Calculated properties

formula & system & method & remark & O 1s binding energy shift relative to O bonded to 2 H in gas-phase H$_{2}$O [eV] \\
\hline
amorphous InGaZnO4 with 6.9 OH per nm² & O atom (bonded to O and Ga of the surface) of adsorbed atomic O, coverage 0.86 per nm² & HSE06 ΔSCF on r2SCAN+rVV10 geometries & not checked against measurements; one small patch, and a learned potential made the glass; the surface is metastable, as it has a lower form; a bond of the surface opens; less sure, as electrons probably drifted into a level that the hole pulls down & -3.44 \\